DFT results

Compound & Case & Functional & Remark & Energy of the transition state relative to the gas-phase reactant [eV] \\
\hline
reaction Rh(EtCp)(cod)* → Rh(cod)* + (EtCp)* on Rh(100) & cod: 1,5-cyclooctadiene & r2SCAN+rVV10//rev-vdW-DF2 & the same calculation in rev-vdW-DF2 missed its lab check; only an estimate, as no saddle converged & -2.16 \\